Simulation summary

With r²SCAN molecular dynamics, we obtain for the recoil ejection of SiH2 from the surface of H-terminated Si0.5Ge0.5(100)-(2×1) (one H per dimer atom) after addition of 1.6 HCl per nm² (kick along the outward normal to the group SiH2 as a whole, which has 1 Si-Si and 1 Si-Ge bonds to the surface and whose Si lies 1.87 Å below the highest atom, 1.22 nm² cell at 0 K, one trajectory after a recoil of 5.673 eV) a magnetisation integrated within the SiH2 group's atomic spheres at t = 8.95 fs of 0.00 μB, a magnetisation integrated within the SiH2 group's atomic spheres at t = 19.46 fs of 0.00 μB, a magnetisation integrated within the SiH2 group's atomic spheres at t = 33.43 fs of 0.12 μB, a magnetisation integrated within the SiH2 group's atomic spheres at t = 52.35 fs of 0.09 μB, a magnetisation integrated within the SiH2 group's atomic spheres at t = 85.35 fs of 0.00 μB and a magnetisation integrated within the SiH2 group's atomic spheres at t = 131.55 fs of 0.00 μB.